Calculated properties

Within B2GP-PLYP-D3(BJ)//ωB97X-D3(BJ), the gas-phase ion-pair formation e⁻ + In(CH2tBu)Cl2 → In(CH2tBu)Cl⁺ + Cl⁻ + e⁻ (remark: not checked against measurements) is found to have a minimum energy thermochemically required for the reaction at 0 K of 6.90 eV.
the gas-phase ion-pair formation e⁻ + Se(OH)(OiPr) → Se(OH)⁻ + OiPr⁺ (rearranged) + e⁻ was studied in PBE0-D3(BJ)//ωB97X-D3(BJ) (remark: not checked against measurements), where its minimum energy thermochemically required for the reaction at 0 K equals 6.37 eV.
Within B2GP-PLYP-D3(BJ)//ωB97X-D3(BJ), dissociative electron capture by gaseous PH3 to give PH2 + H⁻ (remark: not checked against measurements) is found to have a minimum energy thermochemically required for the reaction at 0 K of 2.87 eV.
Within B2GP-PLYP-D3(BJ)//ωB97X-D3(BJ), the gas-phase ion-pair formation e⁻ + BMe(NH2)2 → BMe(NH2)⁺ + NH2⁻ + e⁻ (remark: not checked against measurements) is found to have a minimum energy thermochemically required for the reaction at 0 K of 10.80 eV.
Within B2GP-PLYP-D3(BJ)//ωB97X-D3(BJ), the gas-phase dissociative ionization e⁻ + 1,3-C4F6 → CF2CFCFCF⁺ (rearranged) + F + 2 e⁻ (parent molecule: hexafluoro-1,3-butadiene) (remark: this method's mean absolute error is over its lab check's limit) is found to have a minimum energy thermochemically required for the reaction at 0 K of 12.51 eV.
the gas-phase dissociative ionization e⁻ + SiMe3(NH2) → SiMe3⁺ + NH2 + 2 e⁻ was studied in B2GP-PLYP-D3(BJ)//ωB97X-D3(BJ) (remark: not checked against measurements), where its minimum energy thermochemically required for the reaction at 0 K equals 10.74 eV.
Within B2GP-PLYP-D3(BJ)//ωB97X-D3(BJ), the gas-phase dissociative electron attachment e⁻ + W(vinyl)F5 → W(vinyl)F4⁻ (rearranged) + F (remark: not checked against measurements; a ground state's spin is unsure) is found to have a minimum energy thermochemically required for the reaction at 0 K of 1.71 eV.
the gas-phase dissociative ionization e⁻ + TaH2F3 → TaH2F2 + F⁺ + 2 e⁻ was studied in r2SCAN-D4//ωB97X-D3(BJ) (remark: not checked against measurements), where its minimum energy thermochemically required for the reaction at 0 K equals 23.46 eV.
Within B2GP-PLYP-D3(BJ)//ωB97X-D3(BJ), dissociative electron ionisation of an isolated TaHF2 molecule giving neutral TaF2, H⁺ and 2 outgoing electrons (remark: not checked against measurements; a ground state's spin is unsure) is found to have a minimum energy thermochemically required for the reaction at 0 K of 16.68 eV.
Within ωB97M-V//ωB97X-D3(BJ), dissociative electron capture by gaseous VO(NH2) to give V(NH2) + O⁻ (remark: not checked against measurements; unsure, as CCSD(T) disagrees) is found to have a minimum energy thermochemically required for the reaction at 0 K of 4.69 eV.
Within ωB97M-V//ωB97X-D3(BJ), the gas-phase dissociative electron attachment e⁻ + Ir(MeCp)2 → Ir(MeCp)⁻ + MeCp (remark: not checked against measurements) is found to have a minimum energy thermochemically required for the reaction at 0 K of 3.57 eV.
electron-attachment-induced NiPr2 loss from gas-phase AlH2(NiPr2) giving AlH2⁻ was studied in B2GP-PLYP-D3(BJ)//ωB97X-D3(BJ) (remark: not checked against measurements), where its minimum energy thermochemically required for the reaction at 0 K equals 3.07 eV.
Within r2SCAN-D4//ωB97X-D3(BJ), the gas-phase dissociative ionization e⁻ + CNMe → CH2NC⁺ + H + 2 e⁻ (parent molecule: methyl isocyanide) is found to have a minimum energy thermochemically required for the reaction at 0 K of 13.41 eV.
Within ωB97M-V//ωB97X-D3(BJ), the gas-phase dissociative ionization e⁻ + MgCpH → MgCp + H⁺ + 2 e⁻ (remark: not checked against measurements) is found to have a minimum energy thermochemically required for the reaction at 0 K of 16.60 eV.
Within r2SCAN-D4//ωB97X-D3(BJ), the gas-phase dissociative ionization e⁻ + Si(NMe2)2(OMe) → Si(NMe2)2 + OCH3⁺ (rearranged) + 2 e⁻ (remark: not checked against measurements) is found to have a minimum energy thermochemically required for the reaction at 0 K of 10.39 eV.
the gas-phase electron-impact dissociative ionization SnH2(OH2) + e⁻ → H2O⁺ + SnH2 + 2e⁻ was studied in r2SCAN-D4//ωB97X-D3(BJ) (remark: not checked against measurements), where its minimum energy thermochemically required for the reaction at 0 K equals 12.91 eV.